Calculated properties

compound & case & functional & result \\
\hline
the third transition state in the aqueous cleavage of the Ga-O bond of Ga(OH)2(H2O)-OGa(OH)2(H2O) (a cluster model of Ga2O3) by two HF & 3 further explicit waters, etchant at 1 mol/L, its parts already together, a path on which the metal first binds the new group; at this point: Ga-O breaks & ωB97M-V/SMD//B3LYP-D4 & Ga-O WBO (bond to leaving group) 0.10; net atomic charge of the gallium centre from intrinsic atomic orbitals 1.42 e; intrinsic atomic orbital (IAO) charge of the departing oxygen -0.85 e \\
first intermediate in the aqueous cleavage of the Ga-O bond of Ga(OH)2(H2O)-OGa(OH)2(H2O) (a cluster model of Ga2O3) by HF2⁻ with NH4⁺ & 3 further explicit waters, etchant at 1 mol/L, its parts already together, a path on which the metal first binds the new group; at this point: with the bond whole and a new group other than water on the metal & ωB97M-V/SMD//B3LYP-D4 & Ga-O WBO (bond to leaving group) 0.50; net atomic charge of the gallium centre from intrinsic atomic orbitals 1.41 e; intrinsic atomic orbital (IAO) charge of the departing oxygen -0.84 e; WBI(Ga–F, new bond) 0.58 \\